DFT results

With r²SCAN, we obtain for K3Rh(C2O4)2Cl2·4H2O [C2/m] an energy above hull (E_hull) of 53 meV/atom, an E_coh of 4.44 eV atom⁻¹ and a ρ of 2.35 g/cm3.